DFT results

Crystal	Symmetry	Theory	Formation enthalpy [eV per atom]
HfGeSn2O8	Immm	PW91	-1.99
HfZr3N4	Pm-3m	PBE	-1.73